Calculated properties

SrPd3Al2 in P6/mmm, (10-11) surface, ending in half a plane of Pd over Al
functional: DFT-r2SCAN
surface energy per unit area: 1.41 J/m2

TiSrSi₂O₇ in Cmcm, (010) surface plane, outermost layer Sr, subsurface 4 O
functional: DFT-r2SCAN
surface energy per unit area: 0.41 J/m2

NiMg₄O₅ in C2/m, (201) surface plane, outermost layer a half layer of Ni, subsurface O
functional: r²SCAN+U
surface energy per unit area: 1.53 J/m2

SnInCuSe₄ in I-4, (100) surface plane, outermost layer Se, subsurface a half layer of Se and CuInSn
functional: r²SCAN+rVV10
surface energy per unit area: 0.55 J/m2

β-B₂O₃, (100) surface plane, outermost layer O, subsurface B
functional: DFT-r2SCAN
surface energy per unit area: 0.81 J/m2
experiment: B2O3 (phase not stated): mean surface energy 0.096 J/m² (solid)

zircon VGdO₄, (110) surface plane, outermost layer 2 O, subsurface GdV
functional: DFT-r2SCAN
surface energy per unit area: 0.88 J/m2

MoVAlO₇ in Pnma, (410) surface plane, outermost layer O, subsurface O and 2 O
functional: DFT-r2SCAN
surface energy per unit area: 0.54 J/m2

Y12Ni6Sn in Im-3, (100) surface, ending in Ni over 4 Y and Y4Ni4Sn
functional: DFT-r2SCAN
surface energy per unit area: 1.24 J/m2